Computed values

Formula & System & Functional & Remark & ²⁷Al Fermi contact coupling A$_{iso}$ [MHz] & Axial part b of the aluminum-27 hyperfine interaction (A∥ = A$_{iso}$ + 2b) [MHz] \\
\hline
2H-aluminium nitride & Os atom occupying an Al lattice site, charge +3, spin 1, about C3v symmetry, nucleus: Al with 4 N at 1.84 to 2.03 Å, 3.1 Å from the atom with the most spin, mean of 3 alike & DD-PBE0 on HSE06 geometries & the isotropic part lacks core polarization & 8.98 & 1.76 \\
corundum (aluminium oxide) & interstitial Co atom, charge +1, spin 1, about S6 symmetry, nucleus: Al with 6 O at 1.84 to 2.01 Å and 1 Co at 2.18 Å, 2.18 Å from the atom with the most spin, mean of 2 alike & DD-PBE0 on HSE06 geometries & the isotropic part lacks core polarization & -18.0 & 0.93 \\